Calculated properties

formula & space group & case & functional & remark & result \\
\hline
wurtzite aluminum nitride & P6_3mc, hexagonal & (C_N–H_i) defect complex, charge +1, spin 1/2, about Cs symmetry, nucleus: Al with 3 N at 1.83 to 1.88 Å, 1 H at 1.97 Å and 1 C at 2.03 Å, 2.03 Å from the atom with the most spin, mean of 2 alike & DFT-HSE06 & - & e²qQ/h of ²⁷Al 8.20 MHz; asymmetry of the EFG tensor 0.71; net spin within the atom's Voronoi cell 0.010 electrons; local s-channel spin population (PAW-sphere projection) -0.002 electrons; atomic p spin population ρ_p (PAW sphere) 0.004 electrons; d-projected spin magnetization within the atom's PAW sphere 0.005 electrons \\
theta-alumina & C2/m, monoclinic & point defect V_Al, charge -2, spin 1/2, on the Al site with 4 O at a mean 1.77 Å, about Cs symmetry, nucleus: Al with 4 O at 1.75 to 1.77 Å, 4.31 Å from the atom with the most spin, mean of 2 alike & PBEsol on HSE06 geometries & the sign means little, as η is near 1 & e²qQ/h of ²⁷Al 5.46 MHz \\